Simulation summary

At the DFT-PBE level, fcc Ni (-0.75% biaxial strain in the (001) plane) shows a density of 9.011 g/cm³, a mean distance to the nearest neighbour of 2.469 Å, a shortest distance from Ni to its first shell of neighbours of 2.469 Å, a longest distance from Ni to its first shell of neighbours of 2.489 Å and a strain normal to the (001) plane of 0.829 %. When unstrained Ni (cubic, Fm-3m) is measured, the density is 8.9 g/cm³ (293 K).
According to GFN1-xTB (tight binding), In4P2AsSb (P-4m2) (at 8 GPa) has a volume of 25.9 Å³/atom.
According to DFT-PBE, La2NCl3 (Ibam, no. 72) (+0.5% biaxial strain in the (001) plane) has an energy relative to the unstrained cell of 0.333 meV/atom and a mean in-plane stress, positive in tension of 0.422 GPa.
According to optB88-vdW, ruthenium silicide (RuSi2) (Fm-3m, no. 225) (on the lattice of CoSi2) has a density of states within about 0.2 eV of the Fermi level of 0.609 states/eV per atom and a mean Fermi velocity of 6.507 10⁵ m/s.